DFT results

Calculations on orthorhombic BaPt3ZnAl4 (space group Cmcm) with DFT-PBEsol yield an atomic volume of 18.9 Å3/atom.